DFT results

V3Au2 in I4/mmm, (101) surface, ending in half a plane of Au over V by r²SCAN → work function Φ 3.96 eV
(11-21) InAuNd surface in #189, terminated by a half layer of AuIn, with 2 Au beneath by r²SCAN → work function Φ 3.71 eV
Mg3V2Al18 in Fd-3m, (111) surface, ending in Mg over 3 Al by r²SCAN → work function Φ 4.22 eV
(001) V6CuO15 surface in #2, Cu-terminated, with 2 O beneath by r²SCAN → work function Φ 6.31 eV
YIr6Ge3Si in P-6m2, (0001) surface, ending in Ir3Ge3 over YIr3Si by r²SCAN → work function Φ 4.98 eV
(112) FeNi4S4 surface in #121, terminated by 4 Ni, with 4 S beneath by r²SCAN → work function Φ 5.18 eV
vasilite (Pd16S7), (110) face, terminated by a half layer of Pd, with S beneath by r²SCAN → work function Φ 4.92 eV
(001) ZnHf3N surface in #63, Hf-terminated, with N beneath by r²SCAN → work function Φ 3.55 eV
BaCa2Mg9 in R-3m, (10-11) surface, ending in half a plane of Ca over Mg by r²SCAN → work function Φ 2.88 eV
(100) In4PdLa surface in #63, In4PdLa-terminated, with In4PdLa beneath by r²SCAN → work function Φ 3.97 eV
(100) GaCo6Mn5 surface in #65, GaCo6Mn5-terminated, with GaCo6Mn5 beneath by r²SCAN → work function Φ 4.46 eV
(010) CoVB3 surface in #63, Co-terminated, with B beneath by r²SCAN → work function Φ 5.08 eV
(001) ZnAg2Sr5 surface in #140, Zn-terminated, with 2 Sr beneath by r²SCAN → work function Φ 3.18 eV
(111) AlAg2Sc surface in #225, terminated by a half layer of Ag, with Sc beneath by r²SCAN → work function Φ 3.54 eV
(100) CoFe7 surface in #123, Fe3Co-terminated, with 4 Fe beneath by r²SCAN → work function Φ 4.89 eV
Ba8IrPt2Au in Cmmm, (110) surface, ending in 2 Ba over IrAu by r²SCAN → work function Φ 2.11 eV
Y8Si11 in Imm2, (001) surface, ending in 2 Y over 2 Si and 2 Si by r²SCAN → work function Φ 2.39 eV
(101) IrBaGe3 surface in #107, terminated by a half layer of Ba, with Ge and Ge beneath by r²SCAN → work function Φ 2.46 eV
Er2Rh3Si in R-3m, (0001) surface, ending in half a plane of Si over Er by r²SCAN → work function Φ 3.06 eV
(103) MoSi2-type PdZr2 surface in #139, PdZr2-terminated, with PdZr2 beneath by r²SCAN → work function Φ 3.85 eV
(11-20) Al3PdLa3Ge2 surface in #189, terminated by a half layer of Al, with PdGe2 beneath by r²SCAN → work function Φ 4.22 eV
(010) Ru2Ba3LiO9 surface in #63, Ba-terminated, with a half layer of Li2O2 and 4 O beneath by r²SCAN → work function Φ 3.80 eV
ScPd2Zn3 in P6/mmm, (10-10) surface, ending in half a plane of Pd over 2 Zn by r²SCAN → work function Φ 4.35 eV
Ba2PdPtIn4 in Amm2, (100) surface, ending in In over BaPd by r²SCAN → work function Φ 3.78 eV
(111) GaFeCo2 surface in #225, Co-terminated, with Fe beneath by r²SCAN → work function Φ 4.05 eV
NaBa4Sb3O12 in Im-3m, (310) surface, ending in O (out of 3 O) over O by r²SCAN → work function Φ 5.16 eV
(010) hafnium digermanide surface in #63, Ge-terminated, with Hf beneath by r²SCAN → work function Φ 4.28 eV
(10-12) Ag2CaBaSb2 surface in #164, Sb-terminated, with Ag beneath by r2SCAN+rVV10 → work function Φ 3.43 eV
(100) Sn7Mn5 surface in #107, Mn3Sn3-terminated, with 2 Sn beneath by r²SCAN → work function Φ 4.28 eV
(001) AlCo2ZrSc surface in #44, Sc-terminated, with Co2Al beneath by r²SCAN → work function Φ 2.59 eV
W3MnB4 in Pmm2, (010) surface, ending in W2B2 over WMnB2 by r²SCAN → work function Φ 4.78 eV
(110) cubic Laves phase Cr2Nb surface, NbCr-terminated, with Cr beneath by r²SCAN → work function Φ 4.34 eV